DFT results

When a Ga atom (bonded to 5 O; to 4 O without the defect; 2.44 Å from the defect) at interstitial H (charge -1; as a hydroxyl; nearest metals Ga at 2.4 Å, Zn at 2.6 Å, In at 2.8 Å, Zn at 3.3 Å and Zn at 3.4 Å) in low-density non-crystalline InGaZnO$_4$ (mass density 4.75 g/cm³) is calculated with LAK on r2SCAN geometries (remark: such values missed their lab check; a learned potential made the glass; metals trap two of the electrons, and in HSE06 such forms are almost never as stable as charge +1; includes a lasting rearrangement of the glass), the ⁷¹Ga quadrupole coupling C_Q (eQV_zz/h) is -31.2 MHz. When a Ga atom (bonded to 5 O; to 4 O without the defect; 2.37 Å from the defect) at interstitial H (charge -1; as a hydroxyl; nearest metals Ga at 2.4 Å, Ga at 2.4 Å, Ga at 2.5 Å, Ga at 2.8 Å and Ga at 3.2 Å) in amorphous-phase Ga$_2$O$_3$ is calculated with HSE06 on r2SCAN geometries (remark: such values missed their lab check; a learned potential made the glass; metals trap two of the electrons, and in HSE06 such forms are almost never as stable as charge +1; includes a lasting rearrangement of the glass), the ⁷¹Ga quadrupole coupling C_Q (eQV_zz/h) is 20.1 MHz.